First-principles data

According to r²SCAN+rVV10, Po6Bi4As2Se3 (C2/m, #12) (remark: doubtful: it includes the strain energy of another functional's geometry) has an alloy formation enthalpy from the R-3m parent compounds Po2As2Se and Po2Bi2Se of 10.17 meV per atom.